DFT results

Formula & Space group & System & expt. & Theory & Result \\
\hline
B1 CdSe & - & - & CdSe (hexagonal 6mm, P63mc): density = 5684 kg/m³ & r2SCAN & lattice parameter a 5.686 Å; density ρ 6.917 g cm⁻³; avg. NN distance r$_{NN}$ 2.843 Å; mean bond length at the Cd site for 6-fold coordination 2.843 Å \\
ScAl$_{3}$N$_{4}$ & Amm2, #38 & under 10 GPa pressure & - & r2SCAN & lattice parameter a 3.122 Å; b-axis lattice constant 6.291 Å; c 8.868 Å; density ρ 3.470 g cm⁻³; avg. NN distance r$_{NN}$ 1.886 Å; distance from aluminum to the closest atom in its first coordination shell 1.843 Å \\